At the DFT (r2SCAN) level, the 197Au Mössbauer effect in MgCu2Au (space group Pmmn) shows a QS(Au) of 0.77 mm/s, a zz component of the Au electric-field-gradient tensor in its principal axis system of 6.81 ×10²¹ V/m² and an EFG asymmetry (Au) of 0.65.

According to DFT (r2SCAN), WPd6Pt2 (space group C2/m) has a zz component of the Pt electric-field-gradient tensor in its principal axis system of -9.29 ×10²¹ V/m² and an EFG asymmetry (Pt) of 0.31.

According to DFT (r2SCAN), ZrAu2Zn8 (space group Immm) has a zz component of the Au electric-field-gradient tensor in its principal axis system of -12.3 ×10²¹ V/m² and an EFG asymmetry (Au) of 0.26.

According to r2SCAN+rVV10 with HSE06 band edges, HfNBr on BiTeCl has an Ec(HfNBr) - Ec(BiTeCl) of 1.858 eV.

According to r2SCAN+SOC, CrRh4Ir (space group Cmmm) has a magneto-crystalline anisotropy energy density K_MCA of 1.57 MJ/m³ and a MAE of 0.80 meV per magnetic atom.

According to r2SCAN+SOC, Rb2MnSe3 (space group Cmcm) has a m_orb(Mn) for M ∥ b of 0.012 μ_B.

At the r2SCAN with HSE06 band edges level, Cl substituting for O in ordered In0.5Ga1.5O3 (space group P-1) (2i site, fractional coordinates 0.24, 0.32, 0.4, growth regime where this defect forms most readily) (remark: further charges may be stable) shows an E_form (EF at midgap) of 0.11 eV.

At the DFT (r2SCAN) level, La2Co3IrAs4 (space group P-4m2) shows a zz component of the Ir electric-field-gradient tensor in its principal axis system of -4.10 ×10²¹ V/m² and an EFG asymmetry (Ir) of 0.00.

At the r2SCAN with HSE06 band edges level, Rh substituting for Zn in ZnO shows an E(3+/2+) - E_VBM of 0.31 eV, an E(1+/0) - E_VBM of 1.41 eV and an E_CBM - E(1+/0) of 1.12 eV.

At the r2SCAN+SOC level, MnAu6In (space group C2/m) shows an orbital moment μL of Mn for spins parallel to [1 0 −0.90] of -0.003 μ_B and a m_orb(Mn) for M ∥ b of 0.001 μ_B.

At the DFT (r2SCAN) level, CaAu4Al3 (space group P4/mmm) shows a zz component of the Au electric-field-gradient tensor in its principal axis system of -6.68 ×10²¹ V/m² and an EFG asymmetry (Au) of 0.14.

According to r2SCAN+rVV10, the I4/mmm molybdenum disilicide (001)/I41md niobium phosphide (001) interface (remark: the work of separation and contact potential missed their lab checks) has an ideal work of separation of 3.63 J m⁻² and a ΔΦ (MoSi2 relative to NbP) of 0.05 eV.

At the DFT (r2SCAN) level, Ba4IrAg (space group C2/c) shows a zz component of the Ir electric-field-gradient tensor in its principal axis system of -20.6 ×10²¹ V/m², an EFG asymmetry (Ir) of 0.69, an unsigned quadrupole coupling constant (QCC) of Ir of 407 MHz and a highest pure quadrupole resonance frequency of iridium of 219 MHz.

At the r2SCAN+SOC level, RbLiMnBr4 (space group P21/m) shows an orbital moment μL of Mn for spins parallel to [−0.48 0 1] of 0.016 μ_B and a m_orb(Mn) for M ∥ b of 0.014 μ_B.

According to DFT (r2SCAN), Zr4CuGa (space group P4/mcc) (remark: metallic, and in good metals electrons carry most of the heat) has a longitudinal speed of sound of 4.59 km/s, a transverse wave speed cT of 1.96 km/s, an average sound velocity of 2.22 km/s, a characteristic Debye temperature Θ of 244 K and a lower limit of lattice thermal conductivity of 0.65 W m-1 K-1.

According to r2SCAN+SOC, holes in ordered Hf0.5Ti0.5S3 (space group Pm) (remark: The undoped crystal's own electrons and holes change the coefficient by 10 μV/K or more up to 10¹⁹ per cm³ at 900 K, and the second set's often at heavier doping and lower temperature too. Those values hang on the gap, and on giving electrons and holes the same relaxation time. r2SCAN usually makes a gap too narrow. HSE06 gives these bands a gap of 1.46 eV) has a peak thermoelectric power factor per relaxation time at room temperature for a thermopower magnitude of 100 μV/K or more of 11 ×10¹⁰ W/(m K² s).

According to r2SCAN+rVV10, 1L platinum diselenide supported on magnesium(10-10) has a VL shift on addition of the two-dimensional layer of 1.234 eV.

At the DFT (r2SCAN) level, Hf2RuAu (space group P4/mmm) shows a zz component of the Hf electric-field-gradient tensor in its principal axis system of 0.96 ×10²¹ V/m², an unsigned quadrupole coupling constant (QCC) of Hf of 77.8 MHz, a highest pure quadrupole resonance frequency of hafnium of 16.7 MHz and a zz component of the Ru electric-field-gradient tensor in its principal axis system of 0.99 ×10²¹ V/m².

According to DFT (r2SCAN), the 197Au Mössbauer effect in PdAg14Au (space group Amm2) has a QS(Au) of -0.85 mm/s, a zz component of the Au electric-field-gradient tensor in its principal axis system of -7.99 ×10²¹ V/m² and an EFG asymmetry (Au) of 0.01.

According to r2SCAN+SOC, CoMnN2 (space group I-42d) has a magneto-crystalline anisotropy energy density K_MCA of 0.42 MJ/m³ and a MAE of 0.053 meV per magnetic atom.

At the r2SCAN with HSE06 band edges level, Sb substituting for Ge in Y4GeO8 (space group Pnma) (at the defect's most favorable μ limit) shows a formation energy (charge +1, Fermi level at VBM) of -0.32 eV and a formation energy (charge 0, Fermi level at VBM) of 1.92 eV.

At the DFT (r2SCAN) level, Ba8Ni2Cu (space group C2/m) shows an unsigned quadrupole coupling constant (QCC) of Cu of 12.6 MHz and a highest pure quadrupole resonance frequency of copper of 6.82 MHz.

At the r2SCAN+SOC level, ScMnAu4 (space group P4/mmm) shows a mL(Mn) with spins along the c direction of 0.007 μ_B and an orbital moment of Mn for a-axis magnetisation of -0.001 μ_B.

According to r2SCAN+rVV10, ZnMnTe2 (space group R3m) has a √⟨u²⟩ per Cartesian component for Zn at 298 K of 0.136 Å, a √⟨u²⟩ per Cartesian component for Mn at 298 K of 0.141 Å and a √⟨u²⟩ per Cartesian component for Te at 298 K of 0.125 Å.

According to r2SCAN+SOC, CoNiAl2 (space group P4/mmm) has a mL(Co) with spins along the c direction of 0.020 μ_B and an orbital moment of Co for a-axis magnetisation of 0.026 μ_B.

According to r2SCAN+SOC, foordite (SnNb2O6) has a Seebeck coefficient along the maximum-conductivity direction at zero doping and T = 900 K of 841 μV/K, a zero-doping Seebeck coefficient at 900 K in the second most conductive principal direction of 644 μV/K and a Seebeck coeff. (intrinsic, 3rd most conductive direction, 900 K) of -320 μV/K.

According to r2SCAN+U, HgMnO3 (space group P-1) has a zz component of the Hg electric-field-gradient tensor in its principal axis system of -17.4 ×10²¹ V/m², an EFG asymmetry (Hg) of 0.13, an unsigned quadrupole coupling constant (QCC) of Hg of 163 MHz and a highest pure quadrupole resonance frequency of mercury of 81.6 MHz.

At the r2SCAN+SOC level, TaVPd4 (space group Pmmm) shows a magneto-crystalline anisotropy energy density K_MCA of 0.23 MJ/m³ and a MAE of 0.13 meV per magnetic atom.

At the r2SCAN+rVV10 level, Ca2LaIr (space group Cmcm) shows a zz component of the La electric-field-gradient tensor in its principal axis system of 0.73 ×10²¹ V/m² and an EFG asymmetry (La) of 0.43.

At the r2SCAN with HSE06 band edges level, Nb substituting for W in WO3 (space group P-421m) (at the defect's most favorable μ limit) (remark: The perfect crystal gains by a distortion that a defect or a carrier set off in another calculation, so it is probably unstable at 0 K, and these numbers are for the undistorted form) shows a formation energy (charge -1, Fermi level at VBM) of 2.43 eV.

At the r2SCAN+rVV10 level, ordered Hg0.5Zn0.5Te (space group R3m) shows a √⟨u²⟩ per Cartesian component for Hg at 0 K of 0.048 Å, a √⟨u²⟩ per Cartesian component for Zn at 0 K of 0.052 Å and a √⟨u²⟩ per Cartesian component for Te at 0 K of 0.043 Å.

According to r2SCAN+SOC, conduction-band electrons in MgSb4Te7 (space group P-3m1) (remark: The undoped crystal's own electrons and holes change the coefficient by 10 μV/K or more up to 10¹⁸ per cm³ at 300 K, up to 10¹⁹ at 600 K and up to 10¹⁹ at 900 K, and the second set's often at heavier doping and lower temperature too. Those values hang on the gap, and on giving electrons and holes the same relaxation time. r2SCAN can close a real gap. HSE06 gives these bands a gap of 0.12 eV) has a thermopower at 600 K for a doping level of 1e+18 cm⁻³ of -33 μV/K.